## Ti4MnRh3 (P4/mmm), (110) facet, 4.2-Å-thick slab
HSE06 hybrid DFT results
remark: doubtful: it includes the strain energy of another functional's geometry
surface energy: 2.2 J/m2

## Fe3Co3Ni (I4mm), (110) facet, 3.5-Å-thick slab
r2SCAN+rVV10 results
remark: doubtful: it includes the strain energy of another functional's geometry
surface energy: 2.7 J/m2

## potassium zirconium fluoride (C2/c), (010) facet, 11.4-Å-thick slab
HISS results
remark: doubtful: it includes the strain energy of another functional's geometry
surface energy: 0.3 J/m2

## tetratantalum hafnium pentacarbide (I4/m), (100) facet, 10.6-Å-thick slab
DFT (PBEsol) results
surface energy: 2.6 J/m2

## SrGaSb (Pnma), (010) facet, 9.7-Å-thick slab
DFT (PBEsol) results
surface energy: 0.7 J/m2

## LaScGa2 (Fm-3m), (110) facet, 10.0-Å-thick slab
HSE06 hybrid DFT results
remark: doubtful: it includes the strain energy of another functional's geometry
surface energy: 1.0 J/m2

## Ta2WMo8 (C2/m), (001) facet, 6.8-Å-thick slab
r2SCAN meta-GGA results
surface energy: 3.5 J/m2

## CaPd2GeSi (I4mm), (100) surface, 4.2 Å film
PET-OMAD-S (machine-learned potential) results
surface energy: 1.1 J/m2

## CaAu2In (P63/mmc), (10-10) facet, 8.1-Å-thick slab
r2SCAN+SOC results
remark: doubtful: it includes the strain energy of another functional's geometry
surface energy: 1.1 J/m2

## dittmarite-type KH2NiPO5, (100) facet, 5.5-Å-thick slab
HSE06 hybrid DFT results
surface energy: 0.4 J/m2

## ordered Mg0.5Zn0.5Se0.75Te0.25 (Cm), (010) facet, 6.3-Å-thick slab
HSE06 hybrid DFT results
surface energy: 0.4 J/m2

## SrPdTe (P-6m2), (11-20) surface, 4.6 Å film
HSE06 hybrid DFT results
remark: doubtful: it includes the strain energy of another functional's geometry
surface energy: 0.6 J/m2

## hafnium mononitride (P63/mmc), (11-20) facet, 6.3-Å-thick slab
DFT (PBEsol) results
surface energy: 2.8 J/m2

## Cs2Pt3Te4 (Fmmm), (110) facet, 9.0-Å-thick slab
SOGGA results
remark: doubtful: it includes the strain energy of another functional's geometry
surface energy: 0.7 J/m2

## TaNbW4 (P-3m1), (11-20) surface, 9.0 Å film
DFT-LDA results
remark: doubtful: it includes the strain energy of another functional's geometry
surface energy: 3.5 J/m2

## BaAlSiF (P4/nmm), (101) surface, 11.5 Å film
HSE12+SOC results
remark: doubtful: it includes the strain energy of another functional's geometry
surface energy: 0.6 J/m2